Simulation summary

At the r²SCAN+SOC level, AlBaMg (space group I4/mmm) shows a density of electronic states g(E) within roughly 0.2 eV on either side of the Fermi level of 0.635 states/eV per atom.